Computed values

NbSi2 (P6_222, No. 180), B interstitial | r²SCAN (remark: not checked against measurements) | relative formation energy of B (most stable site = 0) under extreme Si-rich conditions, at which a native defect forms at no energy cost: 0.42 eV